Experiment gives Fe3Ge (ε (hexagonal), P63/mmc) a saturation moment per atom of 1.65 μB. r2SCAN+SOC predicts that Fe3Ge (Pm-3n) has a total magnetic moment per atom of 1.99 μB per atom.